amorphous B:H (78 at.% B and 22 at.% H, ρ = 1.967 g/cm³) by r²SCAN+rVV10 (remark: a learned potential made the glass; the alloy has partly unmixed; this method failed its lab check; its conductivities tend to be low) => harmonic Allen-Feldman heat conductivity at 300 K 1.03 W/m·K, thermal diffusivity coefficient at 300 K 0.427 mm²/s